Calculated properties

## model of the nitrided SiO2–4H-SiC(11-20) interface, Si atom (bonded to 4 C at 1.88 to 1.90 Å; 4.2 Å from the defect's centre; 6.8 Å into the 4H-SiC from the other interface) at interstitial H (charge +1; 7.3 Å into the 4H-SiC from the interface) in a stack
HSE06 results
remark: one small model of the interface
q_Si (IAO, ground state): 1.06 e